First-principles data

At the r2SCAN+rVV10 level, Ba₆Ge₂I₃Cl [C2/m] shows a minimum Ba–Ge interatomic distance of 3.05 Å, a minimum Ba–Cl interatomic distance of 3.32 Å and a minimum Ba–I interatomic distance of 3.63 Å.

At the DFT (r2SCAN) level, AlSrSi₂ [Pnma] shows a minimum Si–Si interatomic distance of 2.40 Å, a minimum Al–Si interatomic distance of 2.48 Å and a minimum Sr–Si interatomic distance of 3.22 Å.

According to r2SCAN+rVV10, CaIn6Bi2 [C2/m] has a worst-axis ρ0λ of 20.9 ×10⁻¹⁶ Ω m².

At the r2SCAN with spin–orbit coupling level, Ag2PbHgBr6 [R3] shows a valence-band spin splitting of 10 meV, a linear-in-k valence-band spin-splitting parameter of 0.07 eV Å, an energy separation of the spin-split conduction bands of 10 meV and a spin-splitting coefficient α for conduction electrons of 0.18 eV Å.

According to r2SCAN+rVV10, KSrSnCl5 [C2/c] has a chlorine 3p band centre (filled states only, valence band top at zero) of -2.23 eV.

According to DFT (r2SCAN), BaPdSn4 [Cmcm] has a g(EF) of 0.47 per eV per atom.

According to DFT (r2SCAN), Al₄Zn₂Sc₃ [C2/m] has a shear modulus of 72.6 GPa, a Young's modulus of 171 GPa, a Poisson coefficient of 0.18, a calculated density of 3.86 g/cc, an inverse volume compressibility of 86.7 GPa and an AU of 0.20.

According to r2SCAN+rVV10, In₂Sr₅As₆ [Pbam] has an E_above_hull of 0.0 meV per atom, a cohesive energy per atom of 3.72 eV atom⁻¹ and a calculated density of 5.05 g/cc.

According to DFT (r2SCAN), BaHfAu2Ga2 [P-6m2] has a number of electrons in occupied 4s states per Ga atom of 1.3, a gallium 4s band centre (filled states only, Fermi level at zero) of -6.82 eV, a number of electrons in occupied 4p states per Ga atom of 2.8 and a gallium 4p band centre (filled states only, Fermi level at zero) of -2.95 eV.

At the DFT (r2SCAN) level, LaVO₂(IO₃)₄·H₂O [P2₁] shows an E_f of -1.1 eV atom⁻¹.

At the DFT (r2SCAN) level, Zr6Bi2P [P-62m] shows a real part of the dielectric constant at a wavelength of 633 nm of -1.5 and an optical dielectric constant (imaginary part, 633 nm) of 25.

At the r2SCAN with spin–orbit coupling level, α-GeTe [R3m] shows a valence-band spin splitting of 180 meV, an energy separation of the spin-split conduction bands of 40 meV and a spin-splitting coefficient α for conduction electrons of 0.95 eV Å.